Calculated properties

At the r2SCAN+rVV10 level, a free-standing ZrO2 slab (parent phase: polar orthorhombic Pca21, orientation: (011), cation layers: 8) (polar axis c, with 1 × (OH⁻ added on the positive face and H⁺ added on the negative face) per 38 Å² cell) (remark: not checked against measurements) shows a cation layer 7–8 spacing (numbering from the +P face) of 1.619 Å.
According to r2SCAN+rVV10, a free-standing HfO2 slab (parent phase: polar orthorhombic Pca21, orientation: (011), cation layers: 8) (polar axis c, with 1 × (O²⁻ added on the positive face and O²⁻ taken off on the negative face) per 37 Å² cell) (remark: not checked against measurements; it may have no barrier to the lower form; only metastable) has a cation layer 7–8 spacing (numbering from the +P face) of 1.691 Å.